First-principles data

Ca5N5V [No. 57]
functional: r²SCAN
mean longitudinal polar phonon: 57 meV

NaPPdS4 [No. 140]
functional: r²SCAN
mean longitudinal polar phonon: 25 meV

AlNOZn [No. 26]
functional: r²SCAN
mean longitudinal polar phonon: 76 meV

half-Heusler titanium nickel stannide [No. 216]
functional: r²SCAN
mean longitudinal polar phonon: 36 meV

ClCu3S3Te [No. 160]
functional: r²SCAN
mean longitudinal polar phonon: 20 meV

Ge2S14Y6Zn [No. 143]
functional: r²SCAN
mean longitudinal polar phonon: 35 meV

SrYCuSeS2 [Cmcm]
functional: r²SCAN
mean longitudinal polar phonon: 29 meV

La5GaSe8 [I-4]
functional: r2SCAN+rVV10 and r2SCAN
mean longitudinal polar phonon: 20 meV